First-principles data

We ran WC on a Hg-on-Na substitution (7-fold site) in monoclinic sodium hexafluorovanadate(III) (x_Hg = 16.7%) and found that its net spin magnetization integrated over the cell is 3 Bohr magnetons and its maximum atom-resolved spin moment is 1.155 Bohr magnetons.
When a Rh-on-Pd substitution in L12 FePd$_{3}$ (1/24 substitution) is calculated with HSE03 (remark: doubtful), the net spin magnetization integrated over the cell is 38.03 Bohr magnetons.
When the neutral Br vacancy in Cu$_{2}$TeBr$_{6}$ in R-3 (36 atoms per supercell) is calculated with r2SCAN+D3(BJ), the net spin magnetization integrated over the cell is 1 Bohr magnetons and the maximum atom-resolved spin moment is 0.338 Bohr magnetons.
When an As-on-Te substitution (next to 6 Li and 3 Na) in NaLiTe in P-62m (1/9 substitution) is calculated with GGA-PBEsol (remark: doubtful), the net spin magnetization integrated over the cell is 0.085 Bohr magnetons and the maximum atom-resolved spin moment is 0.012 Bohr magnetons.
When Se substituting for Br in K3F2Br in Immm (1 in 5) is calculated with r²SCAN, the net spin magnetization integrated over the cell is 1 Bohr magnetons and the maximum atom-resolved spin moment is 0.818 Bohr magnetons.
When the neutral Mo vacancy in KFeMo$_{2}$O$_{8}$ in P-3 (36 atoms per supercell) is calculated with r2SCAN+rVV10, the net spin magnetization integrated over the cell is 15 Bohr magnetons and the maximum atom-resolved spin moment is 4.020 Bohr magnetons.
We ran r²SCAN on a Sc-on-Ba substitution in LiBaP in P-6m2 (1/8 substitution) and found that its net spin magnetization integrated over the cell is 1 Bohr magnetons and its maximum atom-resolved spin moment is 0.465 Bohr magnetons.
We ran mBEEF on Ir substituting for S (site 2 of 3) in TiS3 in P21/m (1 in 24) and found that its net spin magnetization integrated over the cell is 0.999 Bohr magnetons and its maximum atom-resolved spin moment is 0.597 Bohr magnetons.
We ran MS0 on Co substituting for Zn in stannite Cu2ZnGeS4 in I-42m (1 in 4) and found that its net spin magnetization integrated over the cell is 2.999 Bohr magnetons and its maximum atom-resolved spin moment is 2.403 Bohr magnetons.
When an Al-on-Ge substitution (site 1 of 2) in Hf$_{3}$Ge$_{3}$N$_{8}$ in C2 (1/6 substitution) is calculated with BEEF-vdW, the net spin magnetization integrated over the cell is 0.999 Bohr magnetons and the maximum atom-resolved spin moment is 0.132 Bohr magnetons.
We ran r²SCAN on the neutral Al vacancy in YAlO$_{3}$ (yttrium orthoaluminate) in R-3c (40 atoms per supercell) and found that its net spin magnetization integrated over the cell is 3 Bohr magnetons and its maximum atom-resolved spin moment is 0.318 Bohr magnetons.
We ran r²SCAN on a neutral K self-interstitial in KAgZrF$_{6}$ in P312 (27 atoms per supercell) and found that its net spin magnetization integrated over the cell is 1 Bohr magnetons and its maximum atom-resolved spin moment is 0.154 Bohr magnetons.